[DFT (PBEsol)] SrOs2O6 [P-31m] (remark: without LO-TO splitting): highest Γ-point phonon frequency = 655 1/cm
[HSE06 hybrid DFT] TiAuZnSn [Pmmm]: lowest optical phonon frequency at Γ (imaginary shown as negative) = 40.65 1/cm